Calculated properties

r²SCAN gives an unsupported 2.93-nm-thick nanosheet with (001) faces, made of TaAs (I41md, tetragonal) (asymmetric slab of 20 atomic layers, Ta-terminated top surface, T = 300 K, transport along the lower-conductance in-plane <100> direction, projected onto atomic spheres) (remark: magnetic here, unlike the bulk, perhaps spuriously) a relative contribution of atomic layer 1 from the top (tantalum) to the ballistic conductance of 20.2 %, a relative contribution of atomic layer 2 from the top (arsenic) to the ballistic conductance of 2.1 %, a relative contribution of atomic layer 3 from the top (tantalum) to the ballistic conductance of 12.5 %, a relative contribution of atomic layer 4 from the top (arsenic) to the ballistic conductance of 1.4 %, a relative contribution of atomic layer 5 from the top (tantalum) to the ballistic conductance of 9.2 % and a relative contribution of atomic layer 6 from the top (arsenic) to the ballistic conductance of 1.1 %.
r²SCAN gives an unsupported 3.94-nm-thick nanosheet with (0001) faces, made of Ti (P63/mmc, hexagonal) (17 atomic layers thick, [11-20] transport at 300 K, states projected onto atom-centered spheres) (remark: magnetic here, unlike the bulk, perhaps spuriously; functionals differ widely on its moments) a G_layer/G_total (ballistic, layer 13 from the top) of 6.2 %, a G_layer/G_total (ballistic, layer 14 from the top) of 5.6 %, a G_layer/G_total (ballistic, layer 15 from the top) of 5.9 %, a G_layer/G_total (ballistic, layer 16 from the top) of 5.4 % and a G_layer/G_total (ballistic, layer 17 from the top) of 5.5 %.